According to DFT (PBEsol), the scandium cadmium antimonide Sc₂Cd₃Sb₄ [P4̄3m] (under 1 GPa) has a lattice constant a of 6.500 Å, a density of 5.528 g/cm³, a mean distance to the nearest neighbour of 2.811 Å and a mean distance from the Cd site to its 4 nearest neighbours of 2.818 Å.
According to DFT (PBEsol), Zn₄Te₃O [Cm] has a calculated band gap of 0.92 eV.
According to DFT (PBE), the barium calcium titanium oxide BaCaTi₂O₆ [Fm3̄m] (constrained to the BaSrTi₂O₆ lattice) has a calculated band gap of 1.86 eV.
According to DFT (PBEsol), Ni2Au2In3Sn3 [P3m1] (-0.8% biaxial strain in the (10-10) plane) has a lattice constant c of 12.90 Å, a density of 9.889 g/cm³, a mean distance to the nearest neighbour of 2.618 Å, a shortest distance from Au to its first shell of neighbours of 2.584 Å, a longest distance from Au to its first shell of neighbours of 3.000 Å and a strain normal to the (10-10) plane of 0.913 %.